Calculated properties

the reaction AlO* → Al* + O* on the Al/Ru-terminated RuAl(110) surface was studied in optB88-vdW//rev-vdW-DF2 (remark: this method puts whole depositions too far uphill), where its reaction energy (each species adsorbed separately) equals -0.03 eV. O on P's site next to interstitial H in zinc-blende GaP [F-43m] (charge +1, spin 1/2, about Cs symmetry, nucleus: Ga with 1 H at 2.19 Å and 3 P at 2.33 to 2.34 Å, with the most spin) was studied in HSE06 (remark: this charge is never the stable one), where its net spin on the atom (in its Voronoi cell) equals 0.286 electrons, its net s spin on the atom (in its PAW sphere) equals 0.054 electrons, its net p spin on the atom (in its PAW sphere) equals 0.247 electrons and its net d spin on the atom (in its PAW sphere) equals 0.006 electrons. The band of the Si-O stretch of OH bonded to Si (one mode per cell) at the reacting site after the step O-H* + SiMe3Cl → O-SiMe2Cl* + CH4 on amorphous SiO₂ with 4.1 OH/nm² (cell area 1.5 nm²) was studied in r2SCAN+rVV10 (remark: one small patch, and a learned potential made the glass; the product may have lower forms), where its mean length of the stretching bonds equals 1.630 Å and its Cartesian force constant between the bond's two atoms (along the bond) equals 25.8 eV/Å². A Ga atom (bonded to 4 O; 2.94 Å from the defect) at interstitial H (charge +1; as a hydroxyl; nearest metals In at 2.6 Å, In at 2.7 Å, In at 2.7 Å, Zn at 2.9 Å and Ga at 2.9 Å) in amorphous In-Ga-Zn oxide (In:Ga:Zn = 5:1:6) was studied in HSE06 on r2SCAN geometries (remark: such values missed their lab check; a learned potential made the glass; includes a lasting rearrangement of the glass), where its quadrupole coupling C_Q of ⁷¹Ga equals 26.1 MHz. An O atom (bonded to 3 In and 1 Ga; 2.62 Å from the defect) at an O vacancy (charge +2; the missing O was bonded to 2 In and 1 Ga; nearest metals In at 2.2 Å, In at 2.2 Å, Ga at 2.9 Å, In at 3.1 Å and Ga at 3.2 Å) in amorphous ternary oxide containing indium and gallium in a mole ratio of 2 to 1 was studied in LAK on r2SCAN geometries (remark: such values missed their lab check; a learned potential made the glass), where its quadrupole coupling C_Q of ¹⁷O equals -2.64 MHz. Within transition-state theory on RPBE//r2SCAN+rVV10, the etch step *Al + *OH + HBr(g) → *Al-Br + H2O(g) (HBr turning OH into H2O) on hydroxylated α-Al2O3(0001), with 5.1 terminal OH and 5.1 bridging OH per nm² (1.37 nm² cell) (remark: not checked against measurements; a barrierless path may exist; a higher saddle may lie on the way; other bonds change too; the products lie above the transition state; the saddle covers only a later part of the step) is found to have a log10 of the rate constant of crossing the barrier in s⁻¹ (from the start of the path, 25 °C) of 9.1 and a log10 of the rate constant of crossing the barrier in s⁻¹ (from the start of the path, 250 °C) of 10.5. A C atom (in C2H5; bonded to 3 H and C; one of 2 alike) of reacted GaEt3 (split into C2H5Ga (on Ir) and 2 × C2H5 (on Ir)) on clean Ir(111) surface (at a coverage of 0.98/nm²) was studied in PBEsol ΔSCF on r2SCAN+rVV10 geometries (remark: its lab check passed, but had no case like this; other products may be lower), where its core-level C 1s binding energy (from the Fermi level, calibrated to one measured line) equals 283.67 eV. a single Ge interstitial in amorphous SiO₂ containing one OH group for every six Si atoms (total charge 0, sample mean over the set of cells) was studied in DD-PBE0 on r2SCAN geometries (remark: not checked against measurements; the glass is a bond-switching model), where its barrier to migrate 10 Å from its lowest site equals 3.29 eV. Within optB88-vdW//rev-vdW-DF2, AlH(CH₃)₂* → Al(CH₃)₂* + H* on Cl-precovered, Al-terminated Al₃Ti(110) (10.0 Cl/nm²) (surface cell area 1.4 nm²) (remark: the same calculation in rev-vdW-DF2 missed its lab check on clean surfaces' barriers; the surface itself rearranges; the layer rearranges into a lower form than its reference; an adsorbed state may be short-lived; the layer has a lower arrangement that the search missed; the barrier may be far too high, as the path may not begin at the reactant's lowest pose; the saddle has no imaginary mode on a rigid slab; may include a further rebuilding of the surface) is found to have a reverse activation barrier from the separately adsorbed products of 0.80 eV. Ir diffusing by the vacancy mechanism in hexagonal TaN (tantalum mononitride) [P6̄2m, hexagonal] (replacing tantalum, with a tantalum-site vacancy as its partner) was studied in optB86b-vdW on r2SCAN geometries (remark: not checked against measurements; activation energies built on it missed their lab check), where its migration barrier (along [001]) equals 3.52 eV, its upper bound on the migration barrier (in all three dimensions) equals 4.77 eV and its top of the highest hop in which the guest moves (above the lowest guest-vacancy pair) equals 1.21 eV. Within binary-encounter-Bethe (BEB) theory on G0W0 levels//ωB97X-D3(BJ), gaseous SnS2 (name: tin disulfide) (remark: not checked against measurements) is found to have a total electron-impact ionization cross section at 10 eV of 0.116 Å², a total electron-impact ionization cross section at 12 eV of 1.30 Å², a total electron-impact ionization cross section at 15 eV of 3.64 Å², a total electron-impact ionization cross section at 20 eV of 6.78 Å², a total electron-impact ionization cross section at 30 eV of 10.3 Å² and a total electron-impact ionization cross section at 50 eV of 12.2 Å². Within harmonic transition-state theory on optB88-vdW//rev-vdW-DF2, the reaction Ru(CH2CHCHCH2)(PhEt)* + O* → Ru(CH2CHCHCH)(PhEt)* + OH* on Ru(0001) precovered with 7.5 O per nm² (1.59 nm² cell, PhEt: ethylbenzene) (remark: the same calculation in rev-vdW-DF2 missed its lab check on clean surfaces' barriers; an adsorbate's ring lies on the surface, and has nearly left its metal; an adsorbed state may be short-lived; the barrier may be far too high, as the path may not begin at the reactant's lowest pose; may be too fast, as any rise to the separated fragments isn't counted) is found to have a log10 of the forward rate constant in s⁻¹ (200 °C, per site at unit coverages) of -5.1, a log10 of the forward rate constant in s⁻¹ (300 °C, per site at unit coverages) of -1.9 and a log10 of the forward rate constant in s⁻¹ (400 °C, per site at unit coverages) of 0.4.